DFT results

PBE+D2 gives 3R-molybdenum disulphide (space group #160) (under biaxial strain of -2% in the (0001) plane) a theoretical energy band gap of 0.82 eV. HSE06 predicts that MgCdZn2O4 (space group Ima2) has a theoretical energy band gap of 2.51 eV.